Simulation summary

- C-doped m-HfO$_2$ (P21/c), 3.12 cat% C, fully relaxed Hf$_{31}$CO$_{64}$ supercell, one special quasi-random structure: DFT (r2SCAN) (remark: not checked against measurements) mean optical permittivity 4.47